{"formula": "amorphous SiO2 with 4.1 F per nm²", "case": "etch step (*O)SiF3 + COF2(g) → *OCOF + SiF4(g) (COF2 breaking the last Si-O back bond; once the site has reacted with 1 HF), at the Si that starts bonded to F at 1.56, F at 1.57, F at 1.57 and O at 1.61 Å, whose 1.61 Å bond breaks, 1.45 nm² cell", "xc": "r2SCAN+rVV10", "remark": "this method missed its lab check on barriers; one patch of a glass that a learned potential made; one site of one small amorphous model; the surface is metastable, as it has a lower form", "activation energy from the adsorbed state [eV]": 1.21, "transition-state energy minus the sum of the isolated reactant energies [eV]": 0.93, "reverse barrier height measured from the adsorbed product state [eV]": 1.63, "overall energy barrier (largest increase from any state to a subsequent one, including desorption) [eV]": 1.21}
{"formula": "(2×1)-reconstructed Si(100) carrying one F on every dimer atom", "case": "etch step (*Si)2(*SiF)Si• + ClF3(g) → (*Si)2(*SiF)SiF + ClF2(g) (the dangling bond taking F from ClF3), in-plane supercell area: 1.18 nm2", "xc": "r2SCAN+rVV10", "remark": "this method missed its lab check on barriers; no saddle was found; semilocal DFT tends to lower or remove radicals' barriers", "activation barrier relative to the initial state [eV]": 0.00}
{"formula": "β-Si3N4(0001) with 6.0 OH and 6.0 NH per nm²", "case": "reaction O-H* + HfCp2Cl2 → O-Hf(C5H5)2Cl* + HCl (HfCp2Cl2 = dichlorobis(cyclopentadienyl)hafnium), 1.50 nm² cell", "xc": "HSE06-D3(BJ)//r2SCAN+rVV10", "remark": "r2SCAN+rVV10 missed its lab check on barriers; the saddle may be that of another motion; the slab has a lower form", "activation barrier from the adsorbed state [eV]": 0.86, "transition-state level, with the zero of energy at the separated reactants [eV]": -0.02}
{"formula": "4H-SiC(0001), with one H on each top Si atom", "case": "etch step (*C)3SiH + HCl(g) → (*C)3SiCl + H2(g) (HCl replacing H), 0.98 nm² cell", "xc": "HSE06-D3(BJ)//r2SCAN+rVV10 with a CCSD(T) cluster correction", "remark": "r2SCAN+rVV10 missed its lab check on barriers; on the hexagonally stacked one of this polytype's two terraces", "activation energy from the adsorbed state [eV]": 1.97, "transition-state energy minus the sum of the isolated reactant energies [eV]": 1.84, "reverse barrier height measured from the adsorbed product state [eV]": 2.84, "overall energy barrier (largest increase from any state to a subsequent one, including desorption) [eV]": 1.97}
{"formula": "otherwise clean Si0.5Ge0.5(001)-2×1 with its in-plane lattice constant fixed to that of Si (strain −2.0%)", "case": "reaction SiCl2* → SiCl* + Cl* (decomposition of an adsorbed fragment; the group's Cl moves to a surface Ge atom that is bonded to its site) bridging neighbouring atoms of two dimers in one row (Si and Si), 2.36 nm² simulation cell", "xc": "rev-vdW-DF2//r2SCAN+rVV10", "remark": "r2SCAN+rVV10 missed its lab check on barriers; one random arrangement of the alloy; the reference surface relaxed to a lower form", "barrier height [eV]": 0.66, "reverse activation barrier Ea(rev) [eV]": 0.43}
{"formula": "otherwise clean Al0.25Ga0.75N(10-10) surface", "case": "reaction Mg(C5H5)2(g) + NH2* → NH(MgC5H5)* + C5H6(g) (exchange with a surface group; the two bonds swap partners) at a surface Ga atom, neighbouring N site occupied by H, cell area 1.29 nm²", "xc": "r2SCAN+rVV10", "remark": "not checked against measurements; a higher saddle may lie on the way; crowded by its periodic images; one random arrangement of the alloy; the saddle covers only a later part of the step", "activation barrier from the start of the path [eV]": 1.71, "ΔE‡ measured from the infinitely separated reactants [eV]": -1.78, "activation energy of the reverse reaction starting from the adsorbed products [eV]": 0.57}
{"formula": "amorphous Al2O3 with 7.2 OH per nm²", "case": "reaction O-H* + InMe3 → O-InMe2* + CH4 (InMe3 = trimethylindium), 1.11 nm² cell", "xc": "rev-vdW-DF2//r2SCAN+rVV10", "remark": "r2SCAN+rVV10 missed its lab check on barriers; includes a surface proton's move; one patch of a glass that a learned potential made; the slab has a lower form", "activation barrier from the adsorbed state [eV]": 0.35}
{"formula": "bare Ru(10-10)", "case": "reaction BuSH → C4H9S* + H* (by C-H scission; BuSH = butanethiol), 0.92 nm² cell", "xc": "rev-vdW-DF2//r2SCAN+rVV10", "remark": "r2SCAN+rVV10 missed its lab check on barriers; its electronic state is in doubt; r2SCAN+rVV10's magnetism here may be an artefact", "activation barrier from the adsorbed state [eV]": 0.61, "transition-state level, with the zero of energy at the separated reactants [eV]": -1.47}
{"formula": "non-crystalline CaMgSi2O6", "case": "reaction Mg-O + H2O → Mg-OH + H-O of one molecule with one Mg-O bond, at one 1.97 Å bond picked as typical, with the attacked Mg bonded to 6 O, and the leaving O to 1 Si, 1 Mg and 1 Ca at angles of 101° and 129° to the bond", "xc": "r2SCAN on r2SCAN+rVV10 geometries", "remark": "barely checked against measurements; a learned potential made the glass; other bonds change too; probably about 0.2 eV too low, to judge by coupled cluster on molecules; the search is unsure in glasses with a metal; includes the molecule's move from another atom, where it may react more easily; the attacked bond doesn't fully break", "ΔE‡ relative to the molecule's lowest minimum beside the bond [eV]": 1.34}
{"formula": "a-InGaZnO4 surface, OH coverage 6.9 nm⁻²", "case": "etch step *In + *OH + HF(g) + NH3(g) → *In-F + H2O(g) + NH3(g) (HF turning OH into H2O, with NH3 as the proton's relay, with its F going to In), in-plane supercell area: 1.16 nm2", "xc": "RPBE//r2SCAN+rVV10", "remark": "not checked against measurements; a barrierless path may exist; a higher saddle may lie on the way; one patch of a glass that a learned potential made; the saddle covers only a later part of the step; the surface is metastable, as it has a lower form", "activation barrier relative to the initial state [eV]": 0.05, "relative energy of the transition state, with the separated reactants as zero [eV]": -0.88}
{"formula": "AlF3/α-AlF3(01-12) with one AlF3 unit added", "case": "ligand transfer F* + SiCl2(CH3)2 → Cl* + SiFCl(CH3)2, which hands Cl to the added Al atom (originally bonded to 5 F), in-plane supercell area: 1.92 nm2", "xc": "r2SCAN+rVV10", "remark": "this method missed its lab check on barriers; the barrier may be largely the molecule's release from another site", "activation energy from the adsorbed state [eV]": 1.67, "relative energy of the transition state, with the separated reactants as zero [eV]": 0.70, "Ea,rev (from the adsorbed products) [eV]": 2.26, "overall barrier including desorption (largest rise from any state to a later one) [eV]": 1.67}
{"formula": "Ge(100)-(2×1) with 0.5 ML OH and 0.5 ML H, one of each per dimer, every OH on the same side of the dimer row", "case": "reaction O-H* + WF6 → O-WF5* + HF (first ligand exchange), 1.28 nm² simulation cell", "xc": "r2SCAN+rVV10", "remark": "this method missed its lab check on barriers", "activation energy from the adsorbed state [eV]": 0.80, "ΔE‡ measured from the infinitely separated reactants [eV]": -0.12, "activation energy of the reverse reaction starting from the adsorbed products [eV]": 1.18, "overall energy barrier including desorption (largest rise from any state to a later one) [eV]": 0.80}
{"formula": "hydroxylated m-HfO2(001), OH_br density = 7.6 nm⁻² (br = bridging)", "case": "reaction O-H* + MoO2Cl2 → O-MoO2Cl* + HCl (first ligand exchange), 1.06 nm² simulation cell", "xc": "r2SCAN+rVV10", "remark": "this method missed its lab check on barriers; a lower path may exist", "activation energy from the adsorbed state [eV]": 1.83, "ΔE‡ measured from the infinitely separated reactants [eV]": -0.27, "activation energy of the reverse reaction starting from the adsorbed products [eV]": 1.55}
{"formula": "clean (110) facet of Mo", "case": "reaction [C5H7O2]* + MoO2Br2 → Br* + [C5H7O2]MoO2Br* at a full inhibitor layer of acetylacetone (enol) (bound by Hacac → C5H7O2* + ½ H2; 3.3 per nm²), 1.54 nm² periodic slab model", "xc": "rev-vdW-DF2//r2SCAN+rVV10", "remark": "not checked against measurements; from a constrained structure, not a true saddle; the adsorbed precursor is ionized, so this holds only at about one per cell; the true top may be higher", "activation barrier from the adsorbed state [eV]": 1.32}
{"formula": "clean Si(001)-2×1, with one P atom in the nearest like top site that isn't bonded to the site", "case": "reaction Si2H6(g) → Si2H5* + H* (dissociative adsorption) at the two atoms of one dimer (bare Si and bare Si), 2.36 nm² cell", "xc": "RPBE//r2SCAN+rVV10", "remark": "r2SCAN+rVV10 missed its lab check on barriers", "activation energy from the adsorbed state [eV]": 0.20, "ΔE‡ measured from the infinitely separated reactants [eV]": 0.32, "reverse activation barrier Ea(rev) [eV]": 2.01, "overall energy barrier (largest rise from any state to a later one) [eV]": 0.32}
{"formula": "SiO2 (amorphous, Si:OH = 6:1, model formula Si36O75H6)", "case": "reaction Si-OH + NH3 → Si-NH2 + H2O of one molecule with one Si-OH bond, at the bond with the lowest-energy activated complex found", "xc": "PBE0-D3(BJ) on r2SCAN+rVV10 geometries", "remark": "barely checked against measurements; the glass is a bond-switching model; probably about 0.2 eV too low, to judge by coupled cluster on molecules", "ΔE‡ relative to the molecule's lowest minimum beside the bond [eV]": 1.11}